Computed values

According to r2SCAN-L, yttrium dodecaboride (YB12) (space group Fm-3m, No. 225) (fixed UB12 cell) has a density of states within about 0.4 eV of the Fermi energy of 0.076 states/eV per atom.